Computed values

Within PBE, half-Heusler VRuSb is found to have a volume of 18.4 Å³ per atom.